| Crystal | Space group | Case | Method | Calculated largest energy gap near the Fermi level [eV] | Calculated ε(lowest unoccupied) − ε(highest occupied) [eV] |
|---|---|---|---|---|---|
| Zn3S2Se | #119 | -1.5% biaxial strain in the (001) plane | DFT-PBEsol | 1.707 | 1.707 |